Q: What does RPBE-D3//r2SCAN+rVV10 give for ZrCp(NMe2)3 adsorbed on Si0.5Ge0.5(100), with OH on each dimer's Si and H on its Ge, on alternate sides of the row (coverage 0.82 per nm², intact) (remark: not checked against measurements; one random arrangement of the alloy; at best metastable, as a reacted form is lower in r2SCAN+rVV10)?
A: The adsorption energy, negative when adsorption is favourable is -0.73 eV.

Q: What does PW6B95-D3(BJ)//ωB97X-D3(BJ) give for the gas-phase reaction between SiCl4 and GeH2 yielding the insertion product GeH2ClSiCl3?
A: The enthalpy change from reactants to products at 298 K is -150.4 kJ mol⁻¹.

Q: What does GGA-PBEsol give for the band of the symmetric Mo-C stretch of CH bonded to two C and two Mo (mixed with the skeletal bend at CH bonded to two C and two Mo; Mo-C stretch of CH bonded to two C and Mo; one mode per cell) at the reacting site before the step C5H5* + H* → CpH (earlier: CpH dissociates at a bond to H) on bare Mo(110) (1.1 nm² cell)?
A: The average bond length for the stretching mode is 2.344 Å.

Task: estimate the r2SCAN on HSE06 geometries result for a Ca_Al center in α-alumina in R-3c (charge 0, spin 1/2, about C1 symmetry, nucleus: Al with 6 O at 1.80 to 2.15 Å, 1.86 Å from the atom with the most spin).
Answer: quadrupole coupling constant CQ(²⁷Al) -6.47 MHz and spin-up minus spin-down electron count in the atom's Voronoi cell -0.005 electrons

Q: What does LC-ωPBE-D3(BJ)/SMD//B3LYP-D4 give for the aqueous-phase oxidation of SiF3-Ge(SiH3)3 (a model cluster for SiGe) with H2O2 at the Si-Ge bond (3 further explicit waters, etchant at 1 mol/L, multistep oxidation) (remark: this method missed its lab check; the change with temperature is unreliable; ωB97M-V's barriers for Ge and SiGe are far above those from measured etch rates)?
A: The log10 of the reaction rate per bond in 1/s from the Eyring equation at 80 °C with 1 M etchant is 0.3.

Task: estimate the r2SCAN+rVV10 result for antipolar orthorhombic (Pbca) Hf0.5Zr0.5O2 with Tm on 18.8% of the cation sites and compensating vacancies on 4.69% of the O sites (stress-free, one quasi-random Hf13Zr13Tm6O61 cell) (remark: a more distorted form of the stress-free antipolar phase is lower).
Answer: average volume per cation 34.09 Å^3

Task: estimate the HISS result for Ga_As near the Al2O3/In0.5Ga0.5As(110) interface (5.1 Å into the In0.5Ga0.5As from interface 1, the upper (110) face of In0.5Ga0.5As against Al2O3, at a site bonded to 2 Ga + 2 In) (remark: one site in one model; the same calculation in HSE06 missed its lab check).
Answer: ε(+1/0) − E_VBM, In0.5Ga0.5As 0.02 eV, ε(0/-1) − E_VBM, In0.5Ga0.5As 0.36 eV and ε(-1/-2) − E_VBM, In0.5Ga0.5As 0.73 eV

Task: estimate the r2SCAN+rVV10 result for HfO2 (polar orthorhombic, Pca2_1) co-doped with Gd on 12.5% and Si on 6.25% of cation sites, with charge-compensating vacancies on 3.12% of the O sublattice (stress-free, one quasi-random Hf26Gd4Si2O62 cell, uniform polarization reversal through the tetragonal structure) (remark: the polar phase is strongly distorted; includes an atom's hop to another site; the tetragonal structure is distorted; 4f levels left out).
Answer: cell volume per cation at the saddle point 33.42 Å^3 and computed bandgap energy (at the transition state) 4.24 eV

Task: estimate the PBEsol on HSE06 geometries result for the Fe_Ga-Zn_Ga associate in wurtzite gallium nitride in P6_3mc (charge 0, spin 2, about C1 symmetry, nucleus: Ga with 4 N at 1.94 to 1.97 Å, 3.2 Å from the atom with the most spin) (remark: the isotropic part lacks core polarization).
Answer: isotropic hyperfine parameter a(⁶⁹Ga) 23.8 MHz and axial hyperfine coupling constant b of ⁶⁹Ga (with A∥ = a + 2b) 2.36 MHz

Q: What does r²SCAN give for an O atom (bonded to 1 In and 2 Zn; 3.09 Å from the defect) at an O vacancy (charge +2; the missing O was bonded to 2 In and 2 Ga; nearest metals Ga at 2.4 Å, In at 2.5 Å, Ga at 2.6 Å, In at 2.9 Å and In at 3.6 Å) in amorphous In-Ga-Zn oxide (In:Ga:Zn = 2:3:1) (remark: not checked against measurements; a learned potential made the glass; without the cell's charged background, about 0.2 eV higher per unit of positive charge; with the core hole its sign may differ)?
A: The initial-state O 1s binding energy relative to the average for oxygen in the defect-free film is -0.30 eV and the initial-state chemical shift of the O 1s XPS binding energy from the same atom's defect-free value is 0.51 eV.

Q: What does r2SCAN ΔSCF on r2SCAN+rVV10 geometries give for an F atom (bonded to W, and to 2 Hf of the surface; one of 2 alike) of intact adsorbed WF6 on bare (001) surface of monoclinic HfO2 (coverage 0.95 per nm²) (remark: not checked against measurements; the surface is metastable, as it has a lower form; at best metastable, as a reacted form is lower; a bond of the surface opens)?
A: The EB(F 1s) − EB(F 1s, F bonded to W in WF6 gas) is -1.42 eV, the ΔBE_initial(F 1s) vs. F bonded to W in WF6(g) is -0.09 eV and the core-hole screening part of the F 1s CLS relative to F bonded to W in an isolated WF6 molecule is -1.33 eV.

Q: What does RPBE give for Rh_5 cluster on the clean IrO2(110) surface (lowest form found, unreacted with the surface) (remark: the same calculation in r2SCAN+rVV10 missed its lab check; the thin slab distorts)?
A: The binding energy per atom relative to isolated adatoms (positive = bound) is 0.86 eV, the energy per atom above the bulk-metal reference is 0.96 eV, the binding energy per atom relative to free atoms (positive = bound) is 4.02 eV and the E_3 + E_2 − EN (adsorbed clusters, N the total number of atoms) is 1.83 eV.

Task: estimate the LAK on r2SCAN geometries result for an In atom (bonded to 4 O; 3.74 Å from the defect) at an O vacancy holding one H (charge +1; as H on metal; the missing O was bonded to 2 Ga and 1 Zn; nearest metals Ga at 1.8 Å, Zn at 2.2 Å, Ga at 2.9 Å, Zn at 3.1 Å and Zn at 3.2 Å) in amorphous In-Ga-Zn oxide (In:Ga:Zn = 1:1:2) (remark: such values missed their lab check, which had only other elements; a learned potential made the glass; includes a lasting rearrangement of the glass; the sign means little, as η is near 1).
Answer: nuclear quadrupole interaction constant C_Q(¹¹⁵In) 260 MHz

Task: estimate the r²SCAN result for an ordered substitutional alloy with Mn occupying 1/16 of the Ru sites in ruthenium in P6_3/mmc (neutral Ru15Mn cell of symmetry P-6m2, in tension along [0001], other stresses relaxed).
Answer: separation of the neighboring ruthenium atoms pulled apart most under tensile loading to 10% strain 2.916 Å, separation of the neighboring ruthenium atoms pulled apart most under tensile loading to 11.2% strain 2.979 Å, separation of the neighboring ruthenium atoms pulled apart most under tensile loading to 12.5% strain 3.047 Å, separation of the neighboring ruthenium atoms pulled apart most under tensile loading to 15% strain 3.142 Å and separation of the neighboring ruthenium atoms pulled apart most under tensile loading to 17.5% strain 3.221 Å

Q: What does PW6B95-D3(BJ)//ωB97X-D3(BJ) give for the gas-phase oxidative addition Rh(hfac)(CO) + N2H4 → Rh(hfac)(NH2)2(CO) (hfac: hexafluoroacetylacetonate) (remark: the same calculation in ωB97M-V missed its lab check on transition metals' reaction enthalpies)?
A: The enthalpy change from reactants to products at 298 K is -110.7 kJ mol⁻¹.

Q: What does r2SCAN with HSE06 band edges give for Cr on In's site in InAl3P4 in P-43m (an ordered alloy) (remark: such peaks were too low in GaN; this method missed its lab check on levels)?
A: The vertical emission energy for radiative hole capture by the -1 state is 1.33 eV.

Q: What does GGA-PBEsol give for Al2SeTe2 monolayer, α-In2Se3 structure, tellurium-aluminum-selenium-aluminum-tellurium from the bottom (relaxed from a polar start, fourfold metal below and sixfold above) (remark: not checked against measurements)?
A: The valence band edge referenced to the upper vacuum level is -5.570 eV and the EC − E_vac,top is -4.537 eV.

Task: estimate the rev-vdW-DF2 with HSE06 band edges result for an As_S center in ordered ZnSe0.25S0.75 in P-43m (an ordered alloy, with the pure elements as reservoirs) (remark: not checked against measurements).
Answer: energy of defect formation with the Fermi level at the gap centre 2.14 eV and preferred defect charge q with the electron chemical potential at mid-gap -1 e

Q: What does r²SCAN give for a Cl_O center in C-type yttrium oxide (net spin 0 μB at charge +1 and 1 μB at charge 0) (remark: from an extrapolated curve; such barriers missed their lab check, and real ones can be far lower)?
A: The height of the crossing point above the initial-state minimum in the configuration coordinate diagram, electron capture at q = +1 is 0.07 eV and the electron capture barrier from Marcus theory (initial charge state +1) is 0.07 eV.

Q: What does HSE06 (partly with r2SCAN force constants) + T-matrix give for Cd on Si's site in 3C-SiC in F-43m (charge -2) (remark: not checked against measurements; the defect's scattering is probably a little low; a charged defect's resonance can depend on the cell's size; from a small supercell, whose images affect the defect strongly)?
A: The lowest resonant phonon-scattering frequency, sharp or broad, from the scattering phase shifts is 4.1 THz.

Task: estimate the r²SCAN result for GaAs (F-43m) with a substitutional calcium concentration of 1.4×10²¹ cm⁻³ (6.25% of the gallium sublattice) (periodic array of neutral dopants, at the undoped r2SCAN lattice, no spin-orbit coupling) (remark: not checked against measurements).
Answer: energy separation of the L valley from the lowest conduction band minimum in the undoped crystal 0.411 eV and change in L-valley energy upon doping, measured from the conduction band edge -0.044 eV

Q: What does optB88-vdW//rev-vdW-DF2 give for the elementary step 1,3-cyclohexadiene* → cyclo[CH2CHCHCHCHCH]* + H* over Pt(111) (chd: 1,3-cyclohexadiene) (remark: not checked against measurements)?
A: The energy of reaction with all species adsorbed separately is -0.24 eV.

Task: estimate the r2SCAN+rVV10 result for polar orthorhombic (Pca21) ZrO2 with Ba on 6.25% of the cation sites and compensating vacancies on 3.12% of the O sites ((111) film at 0% biaxial strain, one quasi-random Zr30Ba2O62 cell, lowest unconstrained path found for polarization reversal in 32 formula units).
Answer: cell volume per cation at the saddle point 34.41 Å^3 and computed bandgap energy (at the transition state) 4.14 eV

Task: estimate the r2SCAN+rVV10//rev-vdW-DF2 result for the reaction Cu(acac)2* + H* → Cu(acac)* + Hacac* on Al-terminated θ-CuAl2(001) precovered with 16.4 H per nm² (1.83 nm² cell, Hacac: acetylacetone (enol), acac: acetylacetonate) (remark: the same calculation in rev-vdW-DF2 missed its lab check on clean surfaces' barriers; the surface itself rearranges; the layer rearranges into a higher form than its reference, and a lower one may exist; may include a further rebuilding of the surface; the clean surface was searched harder than the layer; only an estimate, as no saddle converged; it binds differently on the clean surface; the clean surface's cell may differ in width; further bonds break past the saddle).
Answer: change in transition-state energy from the clean surface, with both energies relative to the gas -0.19 eV

Task: estimate the HSE06 on r2SCAN+rVV10 geometries result for ZrO2:(La,V) in the polar Pca2₁ phase, on 3.12% and 3.12% of cation sites respectively (stress-free, one quasi-random Zr30LaVO64 cell, uniform polarization reversal through the tetragonal structure) (remark: not checked against measurements).
Answer: ferroelectric switching energy barrier 18.8 meV per formula unit

Task: estimate the r2SCAN with a full core hole result for an O atom (neighbours Ga at 1.84 Å (which has 5 O), Zn at 1.99 Å (5 O), Zn at 2.06 Å (5 O), In at 2.11 Å (5 O)) in amorphous indium gallium zinc oxide with an atomic ratio of In:Ga:Zn = 5:1:6 (defect-free, quenched sample 5, 1 eV broadening, energy scale calibrated to ZnO's measured peak) (remark: not checked against measurements; a learned potential made the glass).
Answer: cross section at the 1st of 3 maxima in the O K-edge NEXAFS spectrum 1.16 Mb, oxygen K-edge photoabsorption cross section at peak 2 of 3 0.60 Mb and oxygen K-edge X-ray absorption cross section at peak 3 of 3 0.63 Mb

Q: What does r²SCAN give for V_OH defect (one H inside an O vacancy) in amorphous SnO2 (charge -1, with H bonded to Sn at 1.71 Å, Sn at 2.26 Å, and 2.30 Å from the nearest O) (remark: a learned potential made the glass; this method's wavenumbers just missed their lab check)?
A: The highest hydrogen mode frequency, harmonic is 1881 1/cm and the Bader atomic charge of H is -0.39 e.

Q: What does one-shot HSE06 on r2SCAN+rVV10 orbitals and geometries give for a freestanding anatase (I41/amd) TiO2 (101) slab with 6 cation layers (2×1 cell, bare, doped with 1 Al for Ti and 1 interstitial H per 39 Å² cell, dopants in the second cation layer) (remark: not checked against measurements)?
A: The solution energy (taking up corundum and H2O and giving off rutile TiO2) is 0.194 eV per Al.

Task: estimate the optB88-vdW//rev-vdW-DF2 result for the reaction RuCl2(CO)3(g) + 5/2 AlH(CH3)2(g) → RuAl(s) + 5/4 Al(CH3)2Cl(g) + 1/4 AlCl3(g) + 3 CO(g) + 5/2 CH4(g) (remark: this method missed its lab check, putting depositions too far uphill).
Answer: ΔE_rxn (electronic) -3.95 eV, reaction free energy at 200 °C with each gas at 1 bar -5.64 eV, reaction free energy at 300 °C with each gas at 1 bar -6.01 eV and reaction free energy at 400 °C with each gas at 1 bar -6.37 eV

Q: What does r²SCAN give for an In atom (bonded to 6 O; 3.02 Å from the defect) at interstitial H (charge -1; as a hydroxyl; nearest metals Ga at 2.3 Å, In at 2.5 Å, Ga at 2.5 Å, In at 2.6 Å and In at 2.9 Å) in amorphous indium gallium zinc oxide with an atomic ratio of In:Ga:Zn = 3:2:1 (remark: not checked against measurements; a learned potential made the glass; metals trap two of the electrons, and in HSE06 such forms are almost never as stable as charge +1; includes a lasting rearrangement of the glass; without the cell's charged background, about 0.2 eV higher per unit of positive charge; with the core hole its sign may differ)?
A: The initial-state In 1s binding energy relative to the average for indium in the defect-free film is -0.09 eV and the initial-state chemical shift of the In 1s XPS binding energy from the same atom's defect-free value is 0.16 eV.

Task: estimate the r²SCAN result for interstitial Mo in amorphous Sc2O3 (charge 0, mean over cells' lowest sites) (remark: not checked against measurements; a learned potential made the glass).
Answer: solution energy relative to bulk Mo 3.87 eV and solution energy relative to a free molybdenum atom -1.74 eV

Q: What does HSE06-D3(BJ)//r2SCAN+rVV10 give for the etch step *OH + *OH → *O + H2O(g) (H2O forming from OH and a neighbouring OH; once the site has reacted with 2 HCl) on pristine monoclinic ZrO2(-111) (1.33 nm² cell) (remark: not checked against measurements; the initial surface may have a lower form)?
A: The activation energy is 1.65 eV and the Ea,rev (from the adsorbed products) is 0.67 eV.